Calculated properties

monoclinic La2YScO6 in Cm, #8 was studied in DFT-LDA, where its average distance d_avg from Y to the 7 nearest atoms equals 2.356 Å and its average distance d_avg from Sc to the 7 nearest atoms equals 2.309 Å.